{"formula": "tetragonal Sc2HfGe2", "sg": "P4/mbm", "xc": "AM05", "remark": "doubtful: it includes the strain energy of another functional's geometry", "formation energy per atom [eV/atom]": -0.8}